First-principles data

Compound & Symmetry & System & Theory & Remark & Result \\
\hline
amorphous InGaZnO4 cooled from the melt at 3 K/ps & - & Zn atom (neighbours O at 1.91, 1.96 and 2.00 Å; H at 1.64 Å; nearest metal Zn at 2.56 Å; 1.64 Å from the defect) at interstitial H (charge -1; as H on metal; nearest metals Zn at 1.6 Å, Zn at 1.8 Å, Ga at 2.8 Å, Ga at 3.0 Å and In at 3.1 Å) & LAK on r2SCAN geometries & such values missed their lab check; a learned potential made the glass; usually not the lowest form at this charge & C_Q(⁶⁷Zn) -14.1 MHz; asymmetry parameter of the nuclear quadrupole interaction 0.75 \\
MoF6* + BH2* → MoF5* + BH2F* on Mo(110) & - & - & harmonic transition-state theory on r2SCAN+rVV10//rev-vdW-DF2 & the same calculation in rev-vdW-DF2 missed its lab check on barriers; the path may rise further; only an estimate, as no saddle converged; further bonds break past the saddle & log10 of the reverse rate coefficient in s⁻¹ per surface site at 300 °C, for unit coverages of the reacting species 0.0 \\
dissociation of Al(acac)Cl* into Al(acac)* and Cl* on Al/Ir-terminated IrAl(110) & - & acac: acetylacetonate & r2SCAN+rVV10//rev-vdW-DF2 & the same calculation in rev-vdW-DF2 missed its lab check & transition-state energy relative to the adsorbed reactant 0.87 eV \\
bare GaAs(110) & - & S atom (bonded to H and C, and to Ga of the surface) of intact adsorbed EtSH, coverage 0.74 per nm² & r2SCAN ΔSCF on r2SCAN+rVV10 geometries & not checked against measurements & binding-energy shift ΔEb of the S 2p3/2 photoelectron peak from that of S bound to H and C in gas-phase EtSH -0.62 eV; initial-state part of the S 2p3/2 shift (relative to S bonded to H and C in gaseous EtSH) 1.94 eV; final-state (screening) part of the S 2p3/2 shift (relative to S bonded to H and C in gaseous EtSH) -2.56 eV \\
reaction RuOF4(g) + SiH(CH3)3(g) → Ru(s) + SiF4(g) + CO(g) + 2 H2(g) + 2 CH3(g) & - & - & optB88-vdW//rev-vdW-DF2 & this method missed its lab check, putting depositions too far uphill & ΔEel for the reaction -2.94 eV; Gibbs reaction energy at 200 °C, all gases at 1 bar each -5.97 eV; Gibbs reaction energy at 300 °C, all gases at 1 bar each -6.49 eV; Gibbs reaction energy at 400 °C, all gases at 1 bar each -7.01 eV \\
gaseous ReO2F & - & name: fluorodioxorhenium & ωB97M-V//ωB97X-D3(BJ) & - & Re 5d weight in the excess-electron MO of the relaxed anion 71 %; O 2p weight in the excess-electron MO of the relaxed anion 16 %; F 2p weight in the excess-electron MO of the relaxed anion 7 %; RMS radius of the excess-electron orbital in the relaxed anion 1.4 Å \\
free-standing ZrO2 slab (parent phase: monoclinic P21/c, orientation: (100), cation layers: 5) & - & unpassivated & r2SCAN+rVV10 & not checked against measurements & mean d(M–O_2c) on the lower-E_vac face 2.05 Å; average Bader charge of O bonded to 2 cations at the surface with the lower vacuum level -1.27 e; mean d(M–O_3c) on the lower-E_vac face 2.09 Å; average Bader charge of O bonded to 3 cations at the surface with the lower vacuum level -1.31 e \\
RuAl & Pm-3m & (2 -1 1) surface, unreconstructed, vicinal to Al-ended (100), second lowest-energy edge termination in PBEsol at midway chemical potentials, whose least coordinated atom is Al with 4 neighbours, with 1 more Al atom per period than the crystal and its terraces would have & DFT (PBEsol) & not checked against measurements & E_vac − EF 4.09 eV \\
α-quartz silicon dioxide & P3_221 & P substituting for Si (P(Si)), charge 0, spin 1/2, about C2 symmetry, nucleus: Si with 4 O at 1.60 to 1.63 Å, 3.06 Å from the atom with the most spin, mean of 2 alike & hybrid DFT (HSE06) & this charge is never the stable one; the isotropic part lacks core polarization & smallest-magnitude principal value of the ²⁹Si hyperfine tensor 0.11 MHz; ²⁹Si A-tensor principal component of second-largest magnitude 0.38 MHz; largest-magnitude principal value of the ²⁹Si hyperfine tensor 1.02 MHz \\
gas-phase reaction AgCl(N2) → AgCl + N2 & - & - & PBE0-D3(BJ) & - & initial-state Ag-N bond length for the ligand that is lost 2.097 Å; total bond order to the leaving ligand (Wiberg-Mayer analysis) 0.28; relaxed force constant of the breaking bond 84 N/m; QTAIM charge of the leaving ligand in the reactant 0.01 e; electronic dissociation energy to unrelaxed fragments 57 kJ/mol \\
bare α-Al2O3(0001) & - & Br atom (in Br3Si; bonded to Si, and to Al of the surface; one of 3 alike) of reacted SiBr4 (split into Br3Si (on Al and O) and Br (on Al)), coverage 0.73 per nm² & r2SCAN ΔSCF on r2SCAN+rVV10 geometries & its lab check passed, but had no case like this; other products may be lower & Br 3d5/2 binding energy (referenced to the vacuum level of the adsorbate-free surface, calibrated to one measured line) 75.17 eV \\
Ge(110) surface with H termination & - & reaction SiCl2(g) + H* → SiHCl2* (insertion in a surface bond) at a surface Ge atom, lateral cell area of 1.36 nm² & transition-state theory on RPBE//r2SCAN+rVV10 & not checked against measurements & lg(r/s⁻¹) per free surface site, gas → TS, 1 Torr, 300 °C -5.2; lg(r/s⁻¹) per free surface site, gas → TS, 1 Torr, 400 °C -4.2; lg(r/s⁻¹) per free surface site, gas → TS, 1 Torr, 500 °C -3.4 \\
amorphous HfO2 with 6.7 OH groups/nm² & - & N atom (bonded to 2 C and Hf) of intact adsorbed HfCp(NMe2)3, surface coverage 0.84 nm⁻² & HSE06 ΔSCF on r2SCAN+rVV10 geometries & its lab check passed, but had no case like this; one small patch, and a learned potential made the glass; at best metastable, as a reacted form is lower; a bond of the surface opens & N 1s binding energy (referenced to the vacuum level of the adsorbate-free surface, calibrated to one measured line) 402.26 eV \\
isolated Mg adatom on the clean, Ti-terminated TiN(111) surface & - & - & rev-vdW-DF2 & the program warned about an electronic state & shortest distance to an Ti atom at the transition state of the lowest-barrier hop 2.77 Å; vertical distance above the clean surface's outermost atom at the saddle of the minimum-barrier hop 2.30 Å; abs(μ_spin) on the adatom (Hirshfeld, easiest-hop saddle) 0.00 Bohr magnetons \\
beta-silicon nitride & P6_3/m & Hf–Mg defect pair (Hf(Si)–Mg(Si)), charge -2, C1 but nearly Cs symmetry, local vibrational mode: the 3rd highest of 4, mostly of atoms other than the defect's Mg & DFT (r2SCAN) & may lie within the host's longitudinal optical band & harm. freq. 1182 cm^-1; harmonic LVM frequency for ¹⁵N instead of ¹⁴N at one nitrogen located 1.93 Å from the defect magnesium 1157 cm^-1 \\
bare C54-TiSi2(001) & - & C atom (bonded to 3 H and N; one of 2 alike) of intact adsorbed SiMe3(NMe2), coverage 0.64 per nm² & RPBE ΔSCF on r2SCAN+rVV10 geometries & its lab check passed, but had no case like this; the thin slab distorts; the surface is metastable, as it has a lower form; a bond of the surface opens & C 1s core-electron binding energy (CEBE) from EF on a scale anchored to one measured line 286.21 eV \\
amorphous gallium-zinc oxide (1:1 Ga:Zn) & - & Zn atom (bonded to 4 O; 3.03 Å from the defect) at an O vacancy holding one H (charge -1; as H on metal; the missing O was bonded to 1 Ga and 3 Zn; nearest metals Ga at 1.5 Å, Zn at 1.7 Å, Zn at 1.8 Å, Zn at 2.0 Å and Ga at 3.3 Å) & HSE06 on r2SCAN geometries & such values missed their lab check; a learned potential made the glass; metals trap two of the electrons, and in HSE06 such forms are almost never as stable as charge +1; the sign means little, as η is near 1 & C_Q(⁶⁷Zn) -24.0 MHz \\
ZnLiGe & P-6m2 & r2SCAN-relaxed structure & r2SCAN + Boltzmann transport with a constant mean free path & not checked against measurements & [ρ(B) − ρ(0)]/ρ(0) (orbital, B ⊥ J, mean of three axes, Bλ = 100 T nm) 1.3 %; [ρ(B) − ρ(0)]/ρ(0) (orbital, B ⊥ J, mean of three axes, Bλ = 1000 T nm) 39 %; longitudinal orbital MR (three-axis average, field × mean free path = 100 T nm) 0.28 %; longitudinal orbital MR (three-axis average, field × mean free path = 1000 T nm) 7.5 % \\
dissociative ionization of gas-phase MgBr(OH) by electron impact to give Mg(OH)⁺ + Br + 2e⁻ & - & - & CCSD(T)//ωB97X-D3(BJ) & not checked against measurements & thermodynamic threshold energy at 0 K 11.56 eV \\
amorphous indium-zinc oxide (1:3 In:Zn) & - & In atom (bonded to 5 O at 2.03 to 2.24 Å), pristine structure from quench run 3 & DFT (r2SCAN) & such values missed their lab check, which had only other elements; a learned potential made the glass & ¹¹⁵In C_Q 112 MHz; asymmetry parameter of the nuclear quadrupole interaction 0.47 \\
diamond (carbon) & - & substitutional Zn (Zn(C)), q = -2, without phonon-carrier scattering & r2SCAN + T-matrix and Boltzmann transport & this method missed its lab check on dopants that give free carriers & critical defect density nc for a 10% loss of lattice thermal conductivity (LTC) at 300 K 1.4e+18 cm⁻³; critical defect density nc for a 50% loss of lattice thermal conductivity (LTC) at 300 K 2.1e+19 cm⁻³ \\
gas-phase dissociative electron attachment e⁻ + Si(O)HMe → Si(O)H⁻ + CH3 & - & - & ωB97M-V//ωB97X-D3(BJ) & not checked against measurements & thermodynamic threshold energy at 0 K 1.59 eV \\
one F atom replacing one O atom in amorphous In-Ga-Zn oxide (In:Ga:Zn atomic ratio 1:1:4) & - & original O-site coordination: Ga, Zn and In at 1.84, 1.92 and 2.17 Å, respectively & DD-PBE0 & a learned potential made the glass; not checked against measurements; one site in one model & (+1/−1) defect level below the bottom of the conduction band -0.25 eV \\
dissociation of adsorbed CH3N(CH3)CH2C(CH2)O into adsorbed CH3N(CH3)CHC(CH2)O and H on Cu(111) & - & - & r2SCAN+rVV10//rev-vdW-DF2 & not checked against measurements & energy of reaction with all species adsorbed separately 0.46 eV \\
layered hexagonal AlN co-doped with 12.5 cat% Zn and 12.5 cat% Si, held flat & - & zero external stress, random alloy modelled by one Al36Zn6Si6N48 SQS & r2SCAN+rVV10 & not checked against measurements & a-axis length 3.286 Å; c 4.182 Å \\
gas-phase reaction ZrCpF3 → ZrCpF2 + F & - & - & CCSD(T)//PBE0-D3(BJ) & not checked against measurements & bond dissociation enthalpy (BDE) at 298 K 622.7 kJ/mol \\
interstitial Cu in amorphous Y2O3 & - & q = -1, EF = Eg/2 above the VBM, average of the lowest-energy sites of all cells & PBEsol on r2SCAN geometries & not checked against measurements; a learned potential made the glass; charge or spin leaves the guest in some cells; the glass settled further in some cells & solution energy relative to bulk Cu 2.39 eV; E_sol (ref. free Cu atom) -1.68 eV \\
amorphous HfO2 on amorphous In2O3 & - & O atom (bonded to 3 Hf at 2.08 to 2.48 Å and 1 In at 2.21 Å; 2.4 Å into the amorphous HfO2 from the interface) in a stack & r2SCAN ΔSCF on HSE06 geometries & atoms' shifts narrowly missed their lab check; one small model of the interface; includes this model's interface dipole & O 1s XPS peak shift towards higher binding energy from the average position inside the amorphous In2O3 0.11 eV \\
an O vacancy with 2 N in place of 2 O beside it near the interface of amorphous Al2O3 on amorphous InGaZnO4 & - & 0.4 Å into the amorphous Al2O3 from interface 2 & HISS & one site in one model; a nearby site is lower; a lower state of another sort isn't counted; includes a wider rearrangement of the stack; an unsure charge correction; the same calculation in HSE06 missed its lab check & (+4/+3) charge transition level above the a-InGaZnO4 VBM 2.30 eV \\
trigonal tellurium & - & substitutional S (S(Te)) & r2SCAN+rVV10 & - & r_min(S–Te), charge state q = 0 2.46 Å; displacement of S from the lattice site in charge state 0 0.42 Å \\
clean Si(100)-p(2×2) with buckled dimers & - & B atom (in B2H6; bonded to 3 H, and to Si of the surface) of reacted B2H6 (rearranged), surface coverage 0.85 nm⁻² & r2SCAN on r2SCAN+rVV10 geometries & other products may be lower & ground-state Bader charge of B 0.98 e; final-state Bader charge of B, including the core-hole charge -0.57 e; extra electrons in the adsorbate's Bader volumes with the core hole relative to the ground state (overestimate of charge transfer) 0.69 \\
reaction Rh(EtCp)(CO)* → Rh(CO)* + (EtCp)* on Rh(111) & - & - & rev-vdW-DF2 & this method missed its lab check; DFT didn't follow the whole path & transition-state energy relative to the adsorbed reactant 0.64 eV \\